Computed values

At the r2SCAN + transition-state theory with r2SCAN vibrations level, Al3Zr [Pm-3m] (0.2 at.% excess Al) (remark: this method missed its lab check on diffusion in compounds; a lower path may exist) shows a Arrhenius activation energy at 300 °C of the net-transport (not tracer) diffusivity of whole formula units of 3.38 eV, a log10 of the net-transport (not tracer) diffusivity of whole formula units in cm²/s at 100 °C of -45.8, a log10 of the net-transport (not tracer) diffusivity of whole formula units in cm²/s at 300 °C of -29.9, a log10 of the net-transport (not tracer) diffusivity of whole formula units in cm²/s at 400 °C of -25.4, a prefactor of the net-transport (not tracer) diffusivity of whole formula units of 0.7 cm²/s and an activation volume of the net-transport (not tracer) diffusivity of whole formula units of 1.38 atomic volumes. At the r2SCAN + transition-state theory with r2SCAN vibrations level, CaSi [Cmcm] (stoichiometric crystal) (remark: this method missed its lab check on diffusion in compounds; a lower path may exist; uses lower magnetic states in which it wasn't relaxed) shows a Arrhenius activation energy at 300 °C of the net-transport (not tracer) diffusivity of whole formula units (along b) of 3.32 eV, a log10 of the net-transport (not tracer) diffusivity of whole formula units in cm²/s at 100 °C (along b) of -43.6, a log10 of the net-transport (not tracer) diffusivity of whole formula units in cm²/s at 300 °C (along b) of -27.9, a log10 of the net-transport (not tracer) diffusivity of whole formula units in cm²/s at 400 °C (along b) of -23.5, a prefactor of the net-transport (not tracer) diffusivity of whole formula units (along b) of 20 cm²/s and an activation volume of the net-transport (not tracer) diffusivity of whole formula units (along b) of -0.04 atomic volumes. At the r2SCAN + transition-state theory with r2SCAN vibrations level, Rh₂Si [#62] (0.2 at.% excess Rh) (remark: this method missed its lab check on diffusion in compounds; a lower path may exist) shows a Arrhenius activation energy at 300 °C of the net-transport (not tracer) diffusivity of whole formula units (along b) of 2.97 eV, a log10 of the net-transport (not tracer) diffusivity of whole formula units in cm²/s at 100 °C (along b) of -43.2, a log10 of the net-transport (not tracer) diffusivity of whole formula units in cm²/s at 300 °C (along b) of -29.6, a log10 of the net-transport (not tracer) diffusivity of whole formula units in cm²/s at 400 °C (along b) of -25.6, a prefactor of the net-transport (not tracer) diffusivity of whole formula units (along b) of 0.0004 cm²/s and an activation volume of the net-transport (not tracer) diffusivity of whole formula units (along b) of 0.90 atomic volumes. At the RPBE + transition-state theory with r2SCAN vibrations level, Al₂Y [#227] (0.2 at.% excess Al) (remark: the same calculation in r2SCAN missed its lab check on diffusion in compounds; a lower path may exist) shows a Arrhenius activation energy at 300 °C of the net-transport (not tracer) diffusivity of whole formula units of 2.27 eV, a log10 of the net-transport (not tracer) diffusivity of whole formula units in cm²/s at 100 °C of -33.4, a log10 of the net-transport (not tracer) diffusivity of whole formula units in cm²/s at 300 °C of -24.0 and a log10 of the net-transport (not tracer) diffusivity of whole formula units in cm²/s at 400 °C of -20.6. At the RPBE + transition-state theory with r2SCAN vibrations level, TiSi₂ (titanium disilicide) [#70] (0.2 at.% excess Ti, with a the shortest axis and c the longest) (remark: the same calculation in r2SCAN missed its lab check on diffusion in compounds; leaves out a mechanism that could be faster; a lower path may exist) shows a Arrhenius activation energy at 300 °C of the net-transport (not tracer) diffusivity of whole formula units (along b) of 3.24 eV, a log10 of the net-transport (not tracer) diffusivity of whole formula units in cm²/s at 100 °C (along b) of -44.3, a log10 of the net-transport (not tracer) diffusivity of whole formula units in cm²/s at 300 °C (along b) of -29.1 and a log10 of the net-transport (not tracer) diffusivity of whole formula units in cm²/s at 400 °C (along b) of -24.9. According to r2SCAN + transition-state theory with r2SCAN vibrations, Ni5Al3 [Cmmm] (0.2 at.% excess Al, with the a axis shorter than b) (remark: this method missed its lab check on diffusion in compounds; a lower path may exist) has a Arrhenius activation energy at 300 °C of the net-transport (not tracer) diffusivity of whole formula units (along c) of 3.08 eV, a log10 of the net-transport (not tracer) diffusivity of whole formula units in cm²/s at 100 °C (along c) of -41.7, a log10 of the net-transport (not tracer) diffusivity of whole formula units in cm²/s at 300 °C (along c) of -27.7, a log10 of the net-transport (not tracer) diffusivity of whole formula units in cm²/s at 400 °C (along c) of -23.7, a prefactor of the net-transport (not tracer) diffusivity of whole formula units (along c) of 0.2 cm²/s and an activation volume of the net-transport (not tracer) diffusivity of whole formula units (along c) of 0.79 atomic volumes. At the r2SCAN + transition-state theory with r2SCAN vibrations level, Pt₂Al₃ [#164] (0.2 at.% excess Pt) (remark: this method missed its lab check on diffusion in compounds; a lower path may exist) shows a Arrhenius activation energy at 300 °C of the net-transport (not tracer) diffusivity of whole formula units (in the basal plane) of 2.22 eV, a log10 of the net-transport (not tracer) diffusivity of whole formula units in cm²/s at 100 °C (in the basal plane) of -33.0, a log10 of the net-transport (not tracer) diffusivity of whole formula units in cm²/s at 300 °C (in the basal plane) of -23.2, a log10 of the net-transport (not tracer) diffusivity of whole formula units in cm²/s at 400 °C (in the basal plane) of -20.3, a prefactor of the net-transport (not tracer) diffusivity of whole formula units (in the basal plane) of 0.0002 cm²/s and an activation volume of the net-transport (not tracer) diffusivity of whole formula units (in the basal plane) of 0.89 atomic volumes. At the RPBE + transition-state theory with r2SCAN vibrations level, ZrAl [#63] (stoichiometric crystal) (remark: the same calculation in r2SCAN missed its lab check on diffusion in compounds; a lower path may exist) shows a Arrhenius activation energy at 300 °C of the net-transport (not tracer) diffusivity of whole formula units (along c) of 3.70 eV, a log10 of the net-transport (not tracer) diffusivity of whole formula units in cm²/s at 100 °C (along c) of -51.0, a log10 of the net-transport (not tracer) diffusivity of whole formula units in cm²/s at 300 °C (along c) of -33.6 and a log10 of the net-transport (not tracer) diffusivity of whole formula units in cm²/s at 400 °C (along c) of -28.7.